First-principles data

rev-vdW-DF2//r²SCAN+rVV10 run on clean GaAs(111)A-2×2, neutral O atom on As's site, 1.66 nm² cell (remark: r2SCAN+rVV10 missed its lab check; includes a rearrangement of the surface; its electronic state is in doubt) finished: energy change on moving the atom from the sixth atomic layer to a fourfold second-layer site, negative if favourable = -0.13 eV